First-principles data

compound  symmetry  theory  result
double perovskite MnNiBi2O6  P21/c, no. 14  r2SCAN+U  elastic constant (C11) 278 GPa; elastic constant (C12) 124 GPa; elastic constant (C13) 123 GPa; elastic constant (C22) 164 GPa; elastic constant (C23) 82.1 GPa; elastic constant (C33) 259 GPa
Ni5CoTe12  C2/m  r2SCAN+rVV10  field gradient Vzz (Co) 2.08 ×10²¹ V/m²; field gradient's asymmetry (Co) 0.05; quadrupole coupling size (Co) 21.1 MHz; highest NQR line (Co) 4.52 MHz
tetragonal ZnCoSr2N  P4/mmm, no. 123  r²SCAN  interband ε2 (0.5 eV) 41; interband ε2 (0.75 eV) 35; interband ε2 (1 eV) 28; interband ε2 (1.25 eV) 17; interband ε2 (1.5 eV) 9.1; interband ε2 (2 eV) 9.6
tetragonal NiMoV  P4/nmm, no. 129  r²SCAN  states at the Fermi level 0.70 per eV per atom